Computed values

[r²SCAN+U+rVV10] GeW2O7 (space group P-1): density = 7.29 g/cm³, energy above competing phases = 76 meV/atom
[r²SCAN] Os3Ti (space group R-3m): density = 17.68 g/cm³, energy above competing phases = 464 meV/atom, cohesive energy = 7.20 eV/atom, states at Fermi level = 1.26 per eV per atom
[r²SCAN+rVV10] Bi3InMnSc (space group P4/nmm): volume = 27.9 Å³ per atom
[r²SCAN] Au4Ti (space group I4/m): net moment = 0.00 μB per atom
[r²SCAN] CeHgO3Rb (space group P-62m): energy of formation = -2.04 eV per atom
[r²SCAN] CsK4BaMg8Ga8(NO)F48·2H2O (space group P1), (-111) surface plane (remark: may be polar): surface energy = 0.52 J/m²
[PBEsol+DMFT at 600 K] Sr3Ru2O7 (space group Ccce): magnetic ions' share of the states at the poorer edge of the gap by DMFT, taken as 0 if there is no gap or a wide band sets it = 0.00 %
[r²SCAN] WReSi (space group Pnma): shear modulus = 95 GPa, Young's modulus = 257 GPa